## lithium calcium copper telluride Li₃CaCuTe₃ [R3m, rhombohedral]
r²SCAN+rVV10 results
net magnetic moment: 0.0 μB/atom

## nickel iron hafnium oxide NiFeHfO₅ [P2₁/c, monoclinic]
r²SCAN+U+rVV10 results
net magnetic moment: 0.1 μB/atom

## silver sulfide Ag₅S₃ [C2, monoclinic]
r²SCAN+rVV10 results
net magnetic moment: 0.0 μB/atom

## chromium vanadium oxide Cr₂VO₅ [C2/c, monoclinic]
r²SCAN+U results
net magnetic moment: 0.0 μB/atom

## SrAg2F4 [I4/mmm]
r²SCAN+rVV10 results
net magnetic moment: 0.0 μB/atom

## barium yttrium phosphide Ba₃Y₂P₄ [P2₁/m, monoclinic]
r²SCAN results
net magnetic moment: 0.0 μB/atom

## rubidium iron molybdenum oxide RbFeMo₂O₈ [P3̄, trigonal]
r²SCAN+U results
net magnetic moment: 0.0 μB/atom

## chromium manganese germanide Cr₂MnGe [P4/nmm, tetragonal]
r²SCAN results
net magnetic moment: 0.0 μB/atom

## SnGe₅Si [P222₁, orthorhombic]
r²SCAN results
net magnetic moment: 0.0 μB/atom

## magnesium niobium oxide MgNbO₃ [R3c, rhombohedral]
r²SCAN results
net magnetic moment: 0.2 μB/atom

## Sr3O2(SO4) [Ccce]
r²SCAN+rVV10 results
net magnetic moment: 0.0 μB/atom

## gold aluminum silicide Au₂Al₃Si₅ [Cmcm, orthorhombic]
r²SCAN results
net magnetic moment: 0.0 μB/atom

## gallium molybdenum telluride GaMoTe₂ [F4̄3m, cubic]
r²SCAN+rVV10 results
net magnetic moment: 0.0 μB/atom

## K2RuNbO6 [Fm-3m]
HSE results
net magnetic moment: 0.0 μB/atom

## lithium nickel oxide LiNi₃O₄ [I4₁, tetragonal]
r²SCAN+U results
net magnetic moment: 0.1 μB/atom

## lanthanum scandium germanide La₃ScGe₃ [P6̄2m, hexagonal]
r²SCAN results
remark: the magnetic order is undecided
net magnetic moment: 0.0 μB/atom

## scandium indium gallium boride Sc₆InGaB₂ [Fm3̄m, cubic]
r²SCAN results
net magnetic moment: 0.0 μB/atom

## GaCrGeS5 [Pmn21]
r²SCAN+rVV10 results
net magnetic moment: 0.0 μB/atom

## GeSi2N4 [I-42d]
r²SCAN results
net magnetic moment: 0.0 μB/atom

## iron tungsten chloride FeWCl₆ [Cm, monoclinic]
r²SCAN+U+rVV10 results
remark: the magnetic order is undecided
net magnetic moment: 0.0 μB/atom

## dysprosium magnesium sulfide Dy₂MgS₄ [I4̄2d, tetragonal]
r²SCAN results
remark: 4f moments left out
net magnetic moment: 0.0 μB/atom

## Zn₂Co₃ReAsS₇ [P4̄3m, cubic]
r²SCAN results
net magnetic moment: 0.0 μB/atom

## BaGa₂GeTe₅ [Ima2, orthorhombic]
r²SCAN results
net magnetic moment: 0.0 μB/atom

## SnB6Se8 [P-3m1]
r²SCAN+rVV10 results
net magnetic moment: 0.0 μB/atom

## Na4Ni5O10 [P-1]
HSE results
net magnetic moment: 0.0 μB/atom

## Y-Fe-Al compound YFe₈Al₄ [I4/mmm, tetragonal]
r²SCAN results
net magnetic moment: 1.5 μB/atom

## strontium cobalt niobium nitride Sr₃CoNbN₄ [P1̄, triclinic]
r²SCAN results
net magnetic moment: 0.0 μB/atom

## chalcopyrite ZnGeAs₂ [I4̄2d, tetragonal]
HSEsol results
net magnetic moment: 0.0 μB/atom

## manganese aluminum silicide MnAlSi [P4/mmm, tetragonal]
r²SCAN results
net magnetic moment: 0.0 μB/atom

## cobalt molybdenum nitride Co₃MoN₄ [I4̄2m, tetragonal]
r²SCAN results
net magnetic moment: 0.0 μB/atom

## Ag₂CuSbO₄ [Cmmm, orthorhombic]
r²SCAN+rVV10 results
net magnetic moment: 0.0 μB/atom

## Sc2Mg3Co3 [R-3m]
r²SCAN results
net magnetic moment: 0.2 μB/atom